DFT results

| compound | space group | theory | remark | ΔE_mix vs. P-42m MgScRhPt and P-42m MgTiRhPt [meV/atom] |
|---|---|---|---|---|
| Mg2ScTiRh2Pt2 | P-42m, No. 111 | PET-OMAD-S (machine-learned potential) | doubtful: the cell and its end members may not have kept one structure | 8.208 |